When a film of WZn on a-Al2O3 is calculated with r2SCAN with HSE06 band edges (remark: a learned potential made the glass; doubtful), the hole barrier is 4.33 eV.